DFT results

- 4H-SiC (P63mc), vanadium (V, which isn't a vacancy) on Si's site, 4H polytype, charge -1, spin 1, on the quasi-cubic site of Si, about C3v symmetry, nucleus: Si with 4 C at 1.84 to 1.90 Å, 3.09 Å from the atom with the most spin, mean of 6 alike: PBEsol on HSE06 geometries (remark: the isotropic part lacks core polarization) isotropic ²⁹Si hyperfine coupling a -23.3 MHz, axial ²⁹Si hyperfine coupling b (A∥ = a + 2b) -0.96 MHz
- diamond cubic Si (Fd-3m), Ag on Si's site next to interstitial H, charge 0, spin 1, about C3v symmetry, nucleus: Si with 4 Si at 2.34 to 2.36 Å, 3.71 Å from the atom with the most spin, mean of 9 alike: r²SCAN on HSE06 geometries (remark: not fully relaxed; the isotropic part lacks core polarization) isotropic ²⁹Si hyperfine coupling a -10.8 MHz, axial ²⁹Si hyperfine coupling b (A∥ = a + 2b) -1.98 MHz